Simulation summary

* In₂Al₃P₅ [R3m, rhombohedral], (112̄0) surface plane, 4.0 Å film: revTPSS (remark: doubtful: it includes the strain energy of another functional's geometry) γ_surf 0.60 J/m2
* Hf6CuZn5 [Immm], (001) surface, 13.8 Å film: rev-vdW-DF2 (remark: doubtful: it includes the strain energy of another functional's geometry) γ_surf 1.99 J/m2
* In₂AlAs₂Sb [Cm, monoclinic], (010) surface plane, 8.6 Å film: PBEsol γ_surf 0.53 J/m2
* OsRuP4 [P2/m], (110) surface, 12.6 Å film: SevenNet-0 (machine-learned potential) γ_surf 0.50 J/m2
* Ti₄RhCo [P4/mmm, tetragonal], (110) surface plane, 8.5 Å film: SevenNet-l3i5 (machine-learned potential) γ_surf 1.60 J/m2
* Zr₃CoNi₂Al₃ [P6̄2m, hexagonal], (101̄0) surface plane, 17.6 Å film: r2SCAN γ_surf 2.22 J/m2
* MgSc₄Al₅ [P4/mmm, tetragonal], (110) surface plane, 8.9 Å film: r2SCAN γ_surf 1.17 J/m2
* HfZr₂CN₂ [I4/mmm, tetragonal], (110) surface plane, 6.9 Å film: PBEsol γ_surf 1.70 J/m2
* Zr2ZnIn [I4/mmm], (100) surface, 8.7 Å film: PBEsol γ_surf 1.58 J/m2
* NiSn₂ [Pnma, orthorhombic], (010) surface plane, 6.0 Å film: PET-OMat-S (machine-learned potential) γ_surf 0.63 J/m2
* Ti₃W₂Zn [P4/mmm, tetragonal], (110) surface plane, 9.0 Å film: PET-OMat-S (machine-learned potential) γ_surf 2.00 J/m2
* HfSi2 [P6222], (0001) surface, 11.3 Å film: MS-B86bl (remark: doubtful: it includes the strain energy of another functional's geometry) γ_surf 1.83 J/m2
* TiNiSi-type LaPdSn, (001) surface plane, 4.0 Å film: PET-OMAD-S (machine-learned potential) γ_surf 1.10 J/m2
* Hf₅Ru₆Sn [Immm, orthorhombic], (001) surface plane, 20.4 Å film: PBEsol γ_surf 2.72 J/m2
* Y₅IrZn₄ [P4/mmm, tetragonal], (110) surface plane, 4.9 Å film: HSE06 (remark: doubtful: it includes the strain energy of another functional's geometry) γ_surf 1.16 J/m2
* VPd₂ [Immm, orthorhombic], (100) surface plane, 9.4 Å film: HSE06 (remark: doubtful: it includes the strain energy of another functional's geometry) γ_surf 1.96 J/m2
* SrCaAg₂As₂ [P3̄m1, trigonal], (112̄0) surface plane, 8.9 Å film: PBEsol γ_surf 0.82 J/m2
* MgZn₂WN₄ [I4̄2m, tetragonal], (100) surface plane, 9.4 Å film: HSE06 γ_surf 2.25 J/m2
* CaRuB [P4/nmm, tetragonal], (101) surface plane, 10.6 Å film: LDA (remark: doubtful: it includes the strain energy of another functional's geometry) γ_surf 1.44 J/m2
* stannite CuZn₂InS₄, (100) surface plane, 10.8 Å film: MACE-MPA-0 (machine-learned potential) γ_surf 0.90 J/m2
* Ba4SrAu [P21/m], (010) surface, 16.7 Å film: r²SCAN+D3(BJ)-ATM γ_surf 0.38 J/m2
* Co₂NiSi₃ [P3̄m1, trigonal], (112̄0) surface plane, 7.8 Å film: r2SCAN γ_surf 0.94 J/m2
* MgAg₂In [Fm3̄m, cubic], (110) surface plane, 7.0 Å film: r2SCAN γ_surf 0.77 J/m2
* stannite Ag2CdGeSe4 [I-42m], (100) surface, 8.8 Å film: HSE06 γ_surf 0.54 J/m2
* Mg3S2Se [Immm], (100) surface, 9.3 Å film: WC (remark: doubtful: it includes the strain energy of another functional's geometry) γ_surf 0.97 J/m2
* La₆NSe₃S₂ [C2/m, monoclinic], (010) surface plane, 6.1 Å film: PET-OMAD-S (machine-learned potential) γ_surf 0.77 J/m2
* Th2Al2C3 [Pnnm], (010) surface, 17.3 Å film: HSE06 (remark: doubtful: it includes the strain energy of another functional's geometry) γ_surf 2.21 J/m2
* Y₃NiCu₂Al₃ [P6̄2m, hexagonal], (101̄0) surface plane, 18.0 Å film: r2SCAN γ_surf 1.49 J/m2
* Cs₃Bi₂Cl₉ [P321, trigonal], (101̄1) surface plane, 10.8 Å film: HSE06 (remark: doubtful: it includes the strain energy of another functional's geometry) γ_surf 0.08 J/m2
* Ru₂IrSi₃ [P4/mmm, tetragonal], (110) surface plane, 4.2 Å film: PET-OMAD-S (machine-learned potential) γ_surf 1.55 J/m2
* Pt₄Ni₅ [C2/m, monoclinic], (110) surface plane, 6.7 Å film: r2SCAN γ_surf 2.26 J/m2
* LuAlO₃ perovskite, (001) surface plane, 5.1 Å film: r2SCAN γ_surf 1.66 J/m2